Simulation summary

Task: estimate the result of a mean-field microkinetic model on rev-vdW-DF2 (worse than guessing on published processes) for a two-step thermal ALD cycle Cu(dmap)2 → O$_2$ depositing Cu on Cu(111) (doses: 10 Pa for 2 s then 100 Pa for 10 s, with 5 s purges, dmap: 1-dimethylamino-2-propoxide) (remark: this model missed its lab check; deposition by the precursor itself is probably false at low temperatures; the growth of metal is probably false, as such processes give oxides; the precursor already loosens a ligand as it lands; the model has no sink for the precursor's carbon, so any that stays limits growth; saturation is unsure, as dense layers rebuild the surface; no growth of Cu, with solid CuO favoured; that may be false, as this functional puts deposition too far uphill).
Answer: net growth per cycle of copper at a deposition temperature of 100 °C 0.00 atoms/nm²